{"formula": "InAl2CrS6", "sg": "C2/c, monoclinic", "xc": "DFT (r2SCAN)", "highest phonon frequency [cm-1]": 512, "highest longitudinal phonon frequency at gamma [cm-1]": 512, "mean phonon frequency [cm-1]": 252, "Debye temperature of the mean phonon frequency [K]": 484, "widest phonon gap [cm-1]": 28, "zero point energy [meV/atom]": 46.9}
{"formula": "FeSnSbO6", "sg": "P42nm, tetragonal", "xc": "r2SCAN+U", "highest phonon frequency [cm-1]": 776, "mean phonon frequency [cm-1]": 392, "Debye temperature of the mean phonon frequency [K]": 751, "widest phonon gap [cm-1]": 35, "zero point energy [meV/atom]": 72.8, "isochoric specific heat at 298 K [J/(g K)]": 0.420}
{"formula": "ordered Sc2Se0.5S2.5", "sg": "C2/m, monoclinic", "xc": "DFT (r2SCAN)", "highest phonon frequency [cm-1]": 426, "highest longitudinal phonon frequency at gamma [cm-1]": 426, "mean phonon frequency [cm-1]": 212, "Debye temperature of the mean phonon frequency [K]": 406, "widest phonon gap [cm-1]": 0, "zero point energy [meV/atom]": 39.4}
{"formula": "CdAlSbSe", "sg": "R3m", "xc": "r2SCAN+rVV10", "highest phonon frequency [cm-1]": 365, "highest longitudinal phonon frequency at gamma [cm-1]": 365, "mean phonon frequency [cm-1]": 164, "Debye temperature of the mean phonon frequency [K]": 314, "widest phonon gap [cm-1]": 118, "zero point energy [meV/atom]": 30.5}
{"formula": "Mg2VO3(PO4)", "sg": "Cm", "xc": "DFT (r2SCAN)", "highest phonon frequency [cm-1]": 1160, "highest longitudinal phonon frequency at gamma [cm-1]": 1160, "mean phonon frequency [cm-1]": 461, "Debye temperature of the mean phonon frequency [K]": 884, "widest phonon gap [cm-1]": 158, "zero point energy [meV/atom]": 85.7}
{"formula": "Ca2MgSbO6", "sg": "P21/c, monoclinic", "xc": "DFT (r2SCAN)", "remark": "may be too low, without LO-TO splitting", "highest phonon frequency [cm-1]": 698}
{"formula": "SmPS4", "sg": "I41/acd, tetragonal", "xc": "DFT (r2SCAN)", "highest phonon frequency [cm-1]": 596, "mean phonon frequency [cm-1]": 250, "Debye temperature of the mean phonon frequency [K]": 480, "widest phonon gap [cm-1]": 125, "zero point energy [meV/atom]": 46.6, "isochoric specific heat at 298 K [J/(g K)]": 0.415}
{"formula": "ZrVGe", "sg": "I4/mmm, tetragonal", "xc": "DFT (r2SCAN)", "highest phonon frequency [cm-1]": 297, "mean phonon frequency [cm-1]": 199, "Debye temperature of the mean phonon frequency [K]": 382, "widest phonon gap [cm-1]": 0, "zero point energy [meV/atom]": 37.1, "isochoric specific heat at 298 K [J/(g K)]": 0.321}
{"formula": "Bi2ZnFeO6", "sg": "R3, rhombohedral", "xc": "r2SCAN+U", "remark": "may be too low, without LO-TO splitting", "highest phonon frequency [cm-1]": 593}
{"formula": "CdBeO2", "sg": "Pna21", "xc": "DFT (r2SCAN)", "highest phonon frequency [cm-1]": 863, "highest longitudinal phonon frequency at gamma [cm-1]": 863, "mean phonon frequency [cm-1]": 421, "Debye temperature of the mean phonon frequency [K]": 808, "widest phonon gap [cm-1]": 88, "zero point energy [meV/atom]": 78.3}
{"formula": "praseodymium oxybromide", "sg": "P4/nmm, tetragonal", "xc": "r2SCAN+rVV10", "highest phonon frequency [cm-1]": 549, "highest longitudinal phonon frequency at gamma [cm-1]": 541, "mean phonon frequency [cm-1]": 218, "Debye temperature of the mean phonon frequency [K]": 419, "widest phonon gap [cm-1]": 116, "zero point energy [meV/atom]": 40.6}
{"formula": "ordered In0.5Ga0.5Se0.5S0.5", "sg": "P-3m1, trigonal", "xc": "r2SCAN+rVV10", "highest phonon frequency [cm-1]": 328, "mean phonon frequency [cm-1]": 172, "Debye temperature of the mean phonon frequency [K]": 330, "widest phonon gap [cm-1]": 36, "zero point energy [meV/atom]": 32.0, "isochoric specific heat at 298 K [J/(g K)]": 0.314}
{"formula": "Y2Ti2O5Te2", "sg": "I4/mmm, tetragonal", "xc": "r2SCAN+rVV10", "remark": "may be too low, without LO-TO splitting", "highest phonon frequency [cm-1]": 797}
{"formula": "perovskite sodium iron trifluoride", "xc": "r2SCAN+U", "highest phonon frequency [cm-1]": 533, "highest longitudinal phonon frequency at gamma [cm-1]": 533, "mean phonon frequency [cm-1]": 235, "Debye temperature of the mean phonon frequency [K]": 451, "widest phonon gap [cm-1]": 0, "zero point energy [meV/atom]": 43.7}
{"formula": "CoP", "sg": "Pnma", "xc": "DFT (r2SCAN)", "highest phonon frequency [cm-1]": 451, "mean phonon frequency [cm-1]": 274, "Debye temperature of the mean phonon frequency [K]": 526, "widest phonon gap [cm-1]": 0, "zero point energy [meV/atom]": 51.0, "isochoric specific heat at 298 K [J/(g K)]": 0.475}
{"formula": "Al2TiBr8", "sg": "Pnnm, orthorhombic", "xc": "r2SCAN+U+rVV10", "highest phonon frequency [cm-1]": 460, "mean phonon frequency [cm-1]": 156, "Debye temperature of the mean phonon frequency [K]": 299, "widest phonon gap [cm-1]": 106, "zero point energy [meV/atom]": 29.0, "isochoric specific heat at 298 K [J/(g K)]": 0.345}
{"formula": "Ag2InGaTe2Se2", "sg": "C2", "xc": "r2SCAN+rVV10", "highest phonon frequency [cm-1]": 241, "highest longitudinal phonon frequency at gamma [cm-1]": 241, "mean phonon frequency [cm-1]": 119, "Debye temperature of the mean phonon frequency [K]": 228, "widest phonon gap [cm-1]": 8, "zero point energy [meV/atom]": 22.1}
{"formula": "LiBiPd2O4", "sg": "P4/nmm, tetragonal", "xc": "DFT (r2SCAN)", "highest phonon frequency [cm-1]": 610, "highest longitudinal phonon frequency at gamma [cm-1]": 600, "mean phonon frequency [cm-1]": 347, "Debye temperature of the mean phonon frequency [K]": 665, "widest phonon gap [cm-1]": 33, "zero point energy [meV/atom]": 64.5}
{"formula": "ordered Zr0.5Ti0.5N", "sg": "P4/mmm, tetragonal", "xc": "DFT (r2SCAN)", "highest phonon frequency [cm-1]": 632, "mean phonon frequency [cm-1]": 346, "Debye temperature of the mean phonon frequency [K]": 663, "widest phonon gap [cm-1]": 99, "zero point energy [meV/atom]": 64.3, "isochoric specific heat at 298 K [J/(g K)]": 0.465}
{"formula": "Ba4Nb2O9", "sg": "P63/m", "xc": "DFT (r2SCAN)", "highest phonon frequency [cm-1]": 793, "mean phonon frequency [cm-1]": 282, "Debye temperature of the mean phonon frequency [K]": 542, "widest phonon gap [cm-1]": 28, "zero point energy [meV/atom]": 52.5, "isochoric specific heat at 298 K [J/(g K)]": 0.352}
{"formula": "ordered Ga0.875Al0.125As", "sg": "F-43m, cubic", "xc": "DFT (r2SCAN)", "highest phonon frequency [cm-1]": 370, "highest longitudinal phonon frequency at gamma [cm-1]": 366, "mean phonon frequency [cm-1]": 189, "Debye temperature of the mean phonon frequency [K]": 363, "widest phonon gap [cm-1]": 66, "zero point energy [meV/atom]": 35.2}
{"formula": "IrPTe", "sg": "Pbca, orthorhombic", "xc": "DFT (r2SCAN)", "highest phonon frequency [cm-1]": 412, "mean phonon frequency [cm-1]": 220, "Debye temperature of the mean phonon frequency [K]": 423, "widest phonon gap [cm-1]": 119, "zero point energy [meV/atom]": 41.0, "isochoric specific heat at 298 K [J/(g K)]": 0.191}
{"formula": "Fe8Co", "sg": "I4/mmm", "xc": "DFT (r2SCAN)", "highest phonon frequency [cm-1]": 312, "mean phonon frequency [cm-1]": 222, "Debye temperature of the mean phonon frequency [K]": 427, "widest phonon gap [cm-1]": 0, "zero point energy [meV/atom]": 41.4, "isochoric specific heat at 298 K [J/(g K)]": 0.402}
{"formula": "AgMgNiF6", "sg": "C2/c, monoclinic", "xc": "r2SCAN+U", "highest phonon frequency [cm-1]": 549, "highest longitudinal phonon frequency at gamma [cm-1]": 549, "mean phonon frequency [cm-1]": 276, "Debye temperature of the mean phonon frequency [K]": 529, "widest phonon gap [cm-1]": 0, "zero point energy [meV/atom]": 51.2}